{"formula": "tetragonal intermetallic U4Co4GaAl", "sg": "P4/m", "case": "element: H", "xc": "r2SCAN", "mean binding energy of H in the voids [eV]": 0.20, "swelling on filling with H [%]": 12.8, "H atoms taken up per formula unit": 4, "energy above rivals once filled with H [meV per atom]": 187, "volume that each H atom adds [Å³]": 5.5}
{"formula": "rhombohedral intermetallic Zr2Co3Al", "sg": "R-3m", "case": "element: H", "xc": "r2SCAN", "mean binding energy of H in the voids [eV]": 0.37, "swelling on filling with H [%]": 16.0, "H atoms taken up per formula unit": 6, "energy above rivals once filled with H [meV per atom]": 110, "volume that each H atom adds [Å³]": 2.4}